DFT results

compound & space group & case & method & remark & result \\
\hline
intermetallic Zr2RuZn2 & I4/mmm & - & PET-OMat-S (machine-learned potential) & - & K0 111 GPa \\
Ca2Cu2AsSb & P-6m2 & +1.2% biaxial strain in the (10-10) plane & optB86b-vdW & - & density of states within about 0.2 eV of the Fermi energy 0.199 states/eV per atom \\
Cd7Se4Te3 & R3m & - & DFT (PBEsol) & - & cell volume per atom 24.3 Å³ per atom \\
intermetallic ZrIr2Ni & P4/mmm & - & r2SCAN meta-GGA & - & lattice constant a 3.931 Å; unit-cell edge length c 3.807 Å; crystallographic density Dx 15.08 g/cm³; mean nearest-neighbour (NN) spacing 2.736 Å \\
Ga2AlNP2 & P3m1 & +2% biaxial strain in the (0001) plane & DFT (PBEsol) & - & cell volume per atom 17.6 Å³ per atom \\
barium gallium aluminum sulfide BaGaAlS4 & P4/nbm & - & rev-vdW-DF2 & - & ΔHf -1.50 eV atom⁻¹ \\
scandium tin telluride ScSnTe & P4/nmm & - & r2SCAN meta-GGA & - & cell volume per atom 25.3 Å³ per atom \\
intermetallic Ag3Cu2 & C2/m & - & DFT (PBEsol) & - & calculated band gap 0.00 eV \\
CaPdAlSi2 & I-4m2 & +2.4% biaxial strain in the (100) plane & SevenNet-l3i5 (machine-learned potential) & - & wavenumber of the lowest-lying optical phonon at the Brillouin zone centre (negative if imaginary) -43.81 1/cm \\
TaZnAl2 & I4/mmm & - & r2SCAN meta-GGA & - & ΔHf -0.22 eV atom⁻¹ \\
thallium strontium tin telluride Tl2SrSnTe4 & I-42m & - & HSE06 hybrid DFT & - & ΔHf -0.70 eV atom⁻¹ \\
stannite-type CuZn2InS4 & - & uniaxial strain ε = +1.6% along [110] & PET-MAD-S 1.6 (machine-learned potential) & - & wavenumber of the lowest-lying optical phonon at the Brillouin zone centre (negative if imaginary) 78.69 1/cm \\
Ba3Mg3SbAs2H3 & R3 & - & HSE06 hybrid DFT & - & cell volume per atom 23.4 Å³ per atom \\
barium ruthenium rhodium germanide Ba2RuRhGe2 & P-4m2 & - & DFT-LDA & - & cell volume per atom 24.1 Å³ per atom \\
Ca3Ga3Si2TaO14 & P321 & - & r2SCAN+D3(BJ) & without LO-TO splitting & highest Γ-point phonon frequency 1002 1/cm \\
intermetallic YPd2Al3 & P6/mmm & - & HSE06 hybrid DFT & - & cell volume per atom 17.5 Å³ per atom \\
CsRb2NbSe3Te & Cm & - & HSE06 hybrid DFT & - & directionally averaged hole effective mass (harmonic mean) 1.668 m0 \\
GeSnS3Te & P3m1 & -1.5% equibiaxial strain in (0001) & r2SCAN+D3(BJ) & - & cell volume per atom 22.6 Å³ per atom \\
calcium scandium arsenide CaScAs & P4/nmm & - & DFT (PBEsol) & - & K0 58 GPa \\
intermetallic SrZrAu2Zn2 & P-3m1 & - & DFT (PBEsol) & - & cell volume per atom 21.0 Å³ per atom \\
yttrium indium silicide Y2InSi & Amm2 & - & PET-OMAD-S (machine-learned potential) & without LO-TO splitting & highest Γ-point phonon frequency 276 1/cm \\
ruthenium tantalum niobium nitride Ru2TaNbN4 & P3m1 & - & DFT (PBEsol) & - & wavenumber of the lowest-lying optical phonon at the Brillouin zone centre (negative if imaginary) -44.97 1/cm \\
NiAu2Si & I4/mmm & - & HSE06 hybrid DFT & - & calculated band gap 0.00 eV \\
Zn4SSe3 & P3m1 & at 4.5 GPa & HSE06 hybrid DFT & - & ΔV/V -5.922 % \\
K2CaZrS4 & P2/m & - & r2SCAN meta-GGA & - & CBM effective mass 0.66 m0 \\
ZnGeO3 & Amm2 & - & PBE0+SOC & - & calculated band gap 4.11 eV \\
strontium gallium phosphide SrGa2P2 & P63/mmc & - & optPBE-vdW & - & ΔHf -0.71 eV atom⁻¹ \\
GeSi11 & Pmm2 & - & DFT-LDA & doubtful & CBM effective mass 0.26 m0 \\
LaTa2Ir2 & Fmmm & - & r2SCAN meta-GGA & - & density of states within about 0.4 eV of the Fermi energy 0.579 states/eV per atom \\
calcium iridium platinum nitride Ca2IrPtN2 & Pmmm & - & HSE06 hybrid DFT & doubtful: it includes the strain energy of another functional's geometry & ΔHf -0.65 eV atom⁻¹ \\
magnesium tin selenide MgSn4Se5 & C2/m & - & mBJ & - & calculated band gap 0.43 eV \\
TaNbMo6 & P4/mmm & - & HSE06 hybrid DFT & without LO-TO splitting & highest Γ-point phonon frequency 272 1/cm \\